| Compound | System | Functional | Remark | s-orbital spin population in the atom's PAW sphere [electrons] |
|---|---|---|---|---|
| low-density a-InGaZnO4 model with ρ = 4.75 g·cm⁻³ | H atom (neighbours Ga at 1.59 Å (which has 3 O), In at 2.25 Å (4 O); nearest O at 2.66 and 2.77 Å) at an O vacancy holding one H (charge 0; as H on metal; the missing O was bonded to 2 In and 1 Ga; nearest metals Ga at 1.6 Å, In at 2.3 Å, In at 3.2 Å, Ga at 3.3 Å and In at 3.6 Å) | DFT (r2SCAN) | a learned potential made the glass; this form is never the stable one in HSE06 | 0.002 |